As measured, bulk LiCl (rock salt, Fm-3m) has a band gap of 9.4 eV (mostly low-temperature values). We ran DFT-LDA on a rock-salt lithium chloride(001) slab (Fm3̄m, #225) (10.1 Å thick film) and found that its calculated E_gap is 5.92 eV.